With r2SCAN+rVV10, we obtain for the etch step *Ti + *OH + HCl(g) → *Ti-Cl + H2O(g) (HCl turning OH into H2O, with its Cl going to Ti; once the site has reacted with 1 HCl) on bare tetragonal SrTiO3(001), TiO2-ended (1.21 nm² cell) a Bader charge of the reacting O atom at the transition state of -1.28 e, a Bader charge of the reacting Cl atom at the transition state of -0.47 e and a Bader charge of the reacting H atom at the transition state of 0.44 e.
With PBEsol ΔSCF on r2SCAN+rVV10 geometries, we obtain for an O atom (bonded to Mo, and to Hf of the surface) of intact adsorbed MoO2Cl2 on amorphous HfO2 with 6.7 OH per nm² (coverage 0.84 per nm²) (remark: not checked against measurements; one small patch, and a learned potential made the glass) a core-level O 1s binding-energy shift (relative to O bonded to Mo in gaseous MoO2Cl2) of -2.87 eV.
With HISS, we obtain for V_O–2H complex near the interface of a-HfO₂ on a-InGaZn₄O₇ (0.2 Å from interface 1 on the amorphous HfO₂ side) (remark: one site in one model; a metastable level in HSE06; the same calculation in HSE06 missed its lab check) a transition level above valence band of amorphous InGaZn4O7 (+1/0) of 1.73 eV.
With r2SCAN on HSE06 geometries, we obtain for P_Al in sapphire (Al₂O₃) (charge -1, spin 1/2, about C3 symmetry, nucleus: P with 3 O at 1.88 to 1.90 Å, part of the defect and with the most spin) a net spin on the atom (in its Voronoi cell) of 0.667 electrons.